First-principles data

Q: What does r2SCAN+U give for BiPuO4 in I4_1/amd?
A: The nearest-neighbour Pu–O distance is 2.31 Å and the nearest-neighbour Bi–O distance is 2.39 Å.

Q: What does r2SCAN+rVV10 give for TlBa3I2 in Immm?
A: The nearest-neighbour Tl–Ba distance is 3.41 Å and the nearest-neighbour Ba–I distance is 3.54 Å.